Simulation summary

bare (110) surface of InAs, etch step PF3(g) → F (on 1 In) + PF2 (on 1 As) (PF3 breaking its P-F bond), 1.57 nm² cell
functional: RPBE//r²SCAN+rVV10
remark: not checked against measurements
adsorption energy before reaction (negative if bound): 0.11 eV
reaction energy (from the separated reactants to the product): 0.59 eV

clean surface of amorphous HfO2, ligand transfer O* + Htfac → O-H* + tfac* (tfac = trifluoroacetylacetonate), which hands tfac to a top Hf atom (originally bonded to 5 O), 1.19 nm² cell
functional: r²SCAN+rVV10
remark: not checked against measurements; one patch of a glass that a learned potential made
adsorption energy before reaction (negative if bound): -1.78 eV
reaction energy (from the separated reactants to the product): -3.22 eV

Ge(100)-(2×1), with one H on each dimer atom, etch step (*Ge)2(*GeH)Ge(OH) + HF(g) → (*Ge)(*GeH)GeF(OH) + *GeH (HF breaking the Ge-Ge back bond), 1.28 nm² cell
functional: HSE06-D3(BJ)//r²SCAN+rVV10 with a ωB97M-V cluster correction
remark: not checked against measurements
adsorption energy before reaction (negative if bound): -0.60 eV
reaction energy (from the separated reactants to the product): 0.08 eV

H-saturated Si(100)-2×1 (two H per dimer, one on each Si), reaction Si-H* + BMe3 → Si-BMe2* + CH4 (ligand exchange on a hydrogen-ended surface), 1.18 nm² cell
functional: rev-vdW-DF2//r²SCAN+rVV10
remark: not checked against measurements
adsorption energy before reaction (negative if bound): -0.31 eV
reaction energy (from the separated reactants to the separated products): -0.25 eV
reaction energy (from the separated reactants to the adsorbed products, before desorption): -0.38 eV
desorption energy of the gaseous product: 0.13 eV

H-covered InN(0001) surface, reaction B(C2H5)3(g) + H* → B(C2H5)2* + C2H6(g) (exchange with a surface group; the molecule's C atom bonds to the surface group's H atom, and the rest of the molecule stays on the surface) at a surface In atom, H on three top atoms in four, 1.30 nm² cell
functional: HSE06-D3(BJ)//r²SCAN+rVV10
remark: not checked against measurements
adsorption energy before reaction (negative if bound): -0.88 eV
reaction energy (from the separated reactants to the separated products): -0.38 eV
reaction energy (from the separated reactants to the adsorbed products, before desorption): -0.60 eV
desorption energy of the gaseous product: 0.22 eV

α-cristobalite SiO2(101) with a single-silanol surface concentration of 4.9 × 10¹⁴ cm⁻², reaction O-AlMe2* + tBuOH → O-AlMe(OtBu)* + CH4 (co-reactant's ligand exchange; following O-H* + AlMe3 → O-AlMe2* + CH4; the grafted Al is bonded to one O and one OH of the surface), 1.63 nm² cell
functional: HSE06-D3(BJ)//r²SCAN+rVV10
remark: not checked against measurements
adsorption energy before reaction (negative if bound): -1.15 eV
reaction energy (from the separated reactants to the separated products): -1.13 eV
reaction energy (from the separated reactants to the separated products, at the best site found): -1.92 eV
reaction energy (from the separated reactants to the adsorbed products, before desorption): -1.42 eV
desorption energy of the gaseous product: 0.29 eV

(0001) face of β-Si3N4 bearing 6.0 NH2 and 6.0 NH per 100 Å², reaction N-H* + SiH2(NMe2)2 → N-SiH2(NMe2)* + HNMe2 (first ligand exchange), 1.50 nm² cell
functional: HSE06-D3(BJ)//r²SCAN+rVV10 with a CCSD(T) cluster correction
remark: not checked against measurements
adsorption energy before reaction (negative if bound): -0.58 eV
reaction energy (from the separated reactants to the separated products): -0.47 eV
reaction energy (from the separated reactants to the adsorbed products, before desorption): -0.71 eV
desorption energy of the gaseous product: 0.24 eV

H-terminated GaP(001)-(2×2), reaction Si2H6(g) + H* → SiH3* + SiH4(g) (exchange with a surface group; the molecule's Si atom bonds to the surface group's H atom, and the rest of the molecule stays on the surface) at a surface P atom, one H on each dimer, 1.18 nm² cell
functional: HSE06-D3(BJ)//r²SCAN+rVV10
remark: not checked against measurements
adsorption energy before reaction (negative if bound): -0.67 eV
reaction energy (from the separated reactants to the separated products): 0.21 eV
reaction energy (from the separated reactants to the adsorbed products, before desorption): -0.09 eV
desorption energy of the gaseous product: 0.29 eV

α-AlF3(01-12) at its fivefold site, ligand transfer F* + Zn(CH3)2 → CH3* + ZnF(CH3), which hands CH3 to a top Al atom (originally bonded to 5 F), 1.92 nm² cell
functional: HSE06-D3(BJ)//r²SCAN+rVV10
remark: not checked against measurements
adsorption energy before reaction (negative if bound): -1.06 eV
reaction energy (from the separated reactants to the separated products): 1.69 eV
reaction energy (from the separated reactants to the adsorbed products, before desorption): -0.25 eV
desorption energy of the gaseous product: 1.94 eV

chlorinated (0001) face of α-phase Al2O3 with surface densities of 5.1 nm⁻² for terminal Cl and 5.1 nm⁻² for μ-OH, etch step *AlCl + HCl(g) → *AlCl-Cl + H (on 1 O) (HCl splitting its H-Cl bond), 1.37 nm² cell
functional: HSE06-D3(BJ)//r²SCAN+rVV10
remark: not checked against measurements
adsorption energy before reaction (negative if bound): -0.21 eV
reaction energy (from the separated reactants to the product): -0.04 eV
energy of the same dissociation (from the separated reactants to its lowest product found, which may be bonded otherwise than in the equation): -0.16 eV

AlN(10-10), with one OH on each top Al and one H on each top N, reaction O-H* + WF6 → O-WF5* + HF (first ligand exchange), 0.93 nm² cell
functional: RPBE//r²SCAN+rVV10
remark: not checked against measurements; other bonds change too
adsorption energy before reaction (negative if bound): 0.28 eV

ZnF2(110) + 1 ZnF2 unit, ligand transfer F* + AlCl(CH3)2 → Cl* + AlF(CH3)2, which hands Cl to the added Zn atom (originally bonded to 5 F), 1.65 nm² cell
functional: ωB97M-V//r²SCAN+rVV10
remark: not checked against measurements
adsorption energy before reaction (negative if bound): -2.37 eV
reaction energy (from the separated reactants to the adsorbed products, before desorption): -2.42 eV
reaction energy (from the separated reactants to the separated products, in the surface's lowest form found): -0.64 eV

otherwise H-covered diamond(111), reaction SiH2(g) → SiH2* (addition to dangling bonds; the Si atom bridges the two sites) at two neighbouring top atoms (bare C and bare C), 0.88 nm² cell
functional: rev-vdW-DF2//r²SCAN+rVV10
remark: not checked against measurements; a structure isn't fully relaxed; its electronic state is in doubt; one of the step's bonds has already formed
adsorption energy before reaction (negative if bound): -2.74 eV

bare TiN(100) surface, etch step O3(g) → O (on 1 Ti) + O2 (on 2 Ti) (O3 breaking its O-O bond), 1.16 nm² cell
functional: RPBE//r²SCAN+rVV10
remark: not checked against measurements
adsorption energy before reaction (negative if bound): -3.65 eV
reaction energy (from the separated reactants to the product): -6.49 eV

clean SnO2(110) (rutile), ligand transfer O* + SiF4 → O-SiF3* + F*, which hands F to a top Sn atom (originally bonded to 5 O), 1.29 nm² cell
functional: RPBE//r²SCAN+rVV10
remark: not checked against measurements; sensitive to the slab's thickness
adsorption energy before reaction (negative if bound): 0.25 eV
reaction energy (from the separated reactants to the product): -0.73 eV
reaction energy (from the separated reactants to the product, at the best site found): -0.61 eV

hydroxylated hexagonal La2O3(0001) surface with 10.0 OH/nm², reaction O-H* + SiH3(NiPr2) → O-SiH3* + HNiPr2 (first ligand exchange), 1.20 nm² cell
functional: ωB97M-V//r²SCAN+rVV10
remark: not checked against measurements
adsorption energy before reaction (negative if bound): -0.77 eV
reaction energy (from the separated reactants to the separated products): -1.13 eV
reaction energy (from the separated reactants to the adsorbed products, before desorption): -1.55 eV
desorption energy of the gaseous product: 0.43 eV

clean rutile-type GeO2(110), etch step *GeF + HF(g) → *GeF-F + H (on 1 O) (HF splitting its H-F bond; once the site has reacted with 1 HF), 1.07 nm² cell
functional: r²SCAN+rVV10
remark: not checked against measurements; sensitive to the slab's thickness
adsorption energy before reaction (negative if bound): -0.96 eV

hydroxylated bixbyite In2O3(111) (3.4 bridging OH nm⁻²), reaction O-H* + SiH3(NiPr2) → O-SiH3* + HNiPr2 (first ligand exchange), 1.78 nm² cell
functional: rev-vdW-DF2//r²SCAN+rVV10
remark: not checked against measurements
adsorption energy before reaction (negative if bound): -0.70 eV
reaction energy (from the separated reactants to the separated products): 0.00 eV
reaction energy (from the separated reactants to the separated products, at the best site found): -0.82 eV
reaction energy (from the separated reactants to the adsorbed products, before desorption): -1.09 eV
desorption energy of the gaseous product: 1.09 eV

bare (100) surface of MgO, etch step CF3I(g) → CF3 (on 2 Mg and 1 O) + I (on 2 Mg), with the surface's Mg-O parted (CF3I breaking its C-I bond), 1.41 nm² cell
functional: RPBE//r²SCAN+rVV10
remark: not checked against measurements
adsorption energy before reaction (negative if bound): 0.26 eV
reaction energy (from the separated reactants to the product): -0.58 eV